As measured, CdSnAs2 (I-42d) has a formation enthalpy of -60.7 kJ/mol. Calculations on CdSnAs2 [P-4m2] with r2SCAN+rVV10 yield a heat of formation of -0.16 eV per atom.

With r²SCAN, we obtain for MnCuS2 [C2/m, no. 12] a heat of formation of -0.63 eV per atom.

With r²SCAN, we obtain for Au4Ag2Pt3 [Cm, no. 8] a heat of formation of 0.03 eV per atom.

Calculations on Tl2MgSiP4 [I-42m, no. 121] with r²SCAN yield a heat of formation of -0.18 eV per atom.

With r²SCAN, we obtain for Mo8Si15S [P4mm, no. 99] a heat of formation of -0.40 eV per atom.

Calculations on SnClF3 [I41/a, no. 88] with r²SCAN yield a heat of formation of -2.22 eV per atom.

Calculations on ZrMg50Y3 [P3m1, no. 156] with r²SCAN yield a heat of formation of 0.01 eV per atom.

With r2SCAN+rVV10, we obtain for Be2Bi2SiO7 [P-421m, no. 113] a heat of formation of -2.35 eV per atom.

Calculations on CrVO5 [P21/m] with r2SCAN+U+rVV10 yield a heat of formation of -1.94 eV per atom.

With r2SCAN+rVV10, we obtain for ordered CuTe0.5S1.5 [Cc, no. 9] a heat of formation of -0.14 eV per atom.

Calculations on La2PdGa [Imma] with r²SCAN yield a heat of formation of -0.76 eV per atom.

Calculations on Ti7C6 [R-3, no. 148] with GGA-PBEsol yield a heat of formation of -0.92 eV per atom.

With r²SCAN, we obtain for Ti7N8 [R3m] a heat of formation of -1.82 eV per atom.

With r²SCAN, we obtain for PdRhBaGe2 [F222, no. 22] a heat of formation of -0.72 eV per atom.

With r²SCAN, we obtain for Sc7O6N2 [P-1] a heat of formation of -3.16 eV per atom.

When K2Si2O5 (monoclinic, Cc) is measured, the formation enthalpy is -2508.7 kJ/mol (298 K). With r²SCAN, we obtain for K2Si2O5 [Pccn, no. 56] a heat of formation of -2.70 eV per atom.

Calculations on Zr5Mg2O12 [P-1, no. 2] with r²SCAN yield a heat of formation of -3.55 eV per atom.

Calculations on ZnBe3Te4 [P-43m] with HSEsol yield a heat of formation of -0.50 eV per atom.

Calculations on ordered Cu2Te2.5Se0.5 [Pmmn, no. 59] with r2SCAN+rVV10 yield a heat of formation of -0.01 eV per atom.

With HSE, we obtain for Sr2NF [R-3m, no. 166] a heat of formation of -1.88 eV per atom.

Calculations on CuBaP [P63/mmc, no. 194] with r²SCAN yield a heat of formation of -0.89 eV per atom.

With r2SCAN+rVV10, we obtain for Nb4C3Sb2 [R-3m, no. 166] a heat of formation of -0.52 eV per atom.

Calculations on U2ScLiO4Cl8 [P-1, no. 2] with r2SCAN+rVV10 yield a heat of formation of -2.53 eV per atom.

Calculations on Cr24KS36 [P-3m1, no. 164] with r²SCAN yield a heat of formation of -1.02 eV per atom.

With r2SCAN+rVV10, we obtain for ZrGaS3Br [R-3, no. 148] a heat of formation of -1.25 eV per atom.

With r²SCAN, we obtain for LuMoP3O12 [R-3, no. 148] a heat of formation of -2.55 eV per atom.

Calculations on Cu2BaO4 [Imma, no. 74] with r2SCAN+U yield a heat of formation of -1.38 eV per atom.

Calculations on VLi3S4 [I-42m, no. 121] with r²SCAN yield a heat of formation of -1.24 eV per atom.

With r2SCANh, we obtain for Zn15CaS16 [Pm, no. 6] a heat of formation of -1.08 eV per atom.

Calculations on Zn2MgF6 [P42/mnm, no. 136] with GGA-PBEsol yield a heat of formation of -2.71 eV per atom.

Calculations on RhGeP [P21/c, no. 14] with r²SCAN yield a heat of formation of -0.51 eV per atom.

Calculations on NbScMn2O6 [R3, no. 146] with r2SCAN+U yield a heat of formation of -2.87 eV per atom.